When an In atom (bonded to 6 O; 2.97 Å from the defect) at an O vacancy (charge +2; the missing O was bonded to 3 In; nearest metals In at 2.2 Å, In at 2.4 Å, In at 2.6 Å, In at 3.0 Å and In at 3.4 Å) in amorphous In₂O₃ (a-In₂O₃) is calculated with DFT-r2SCAN (remark: such values missed their lab check, which had only other elements; a learned potential made the glass), the indium-115 quadrupolar coupling C_Q is -166 MHz and the electric field gradient asymmetry parameter is 0.83.

We ran DFT-r2SCAN on an In atom (bonded to 6 O; 2.63 Å from the defect) at interstitial H (charge +1; as a hydroxyl; nearest metals Zn at 2.5 Å, Ga at 2.6 Å, In at 2.6 Å, Ga at 2.8 Å and Ga at 2.8 Å) in amorphous oxide with a metal composition of In:Ga:Zn = 1:4:1 (remark: such values missed their lab check, which had only other elements; a learned potential made the glass; includes a lasting rearrangement of the glass) and found that its indium-115 quadrupolar coupling C_Q is 358 MHz and its electric field gradient asymmetry parameter is 0.89.

When an In atom (bonded to 6 O; 3.40 Å from the defect) at interstitial H (charge -1; as H on metal; nearest metals Ga at 1.5 Å, In at 2.5 Å, Ga at 2.6 Å, Ga at 3.1 Å and In at 3.4 Å) in amorphous oxide of In and Ga in the atomic ratio 2:1 is calculated with DFT-r2SCAN (remark: such values missed their lab check, which had only other elements; a learned potential made the glass; usually not the lowest form at this charge; includes a lasting rearrangement of the glass; the sign means little, as η is near 1), the indium-115 quadrupolar coupling C_Q is 233 MHz and the electric field gradient asymmetry parameter is 0.97.

When an In atom (bonded to 6 O at 2.07 to 2.49 Å) in amorphous oxide with a metal composition of In:Ga:Zn = 2:1:3 (quenched sample no. 6, free of defects) is calculated with r2SCAN with semicore states (remark: such values missed their lab check, which had only other elements; a learned potential made the glass), the indium-115 quadrupolar coupling C_Q is -225 MHz.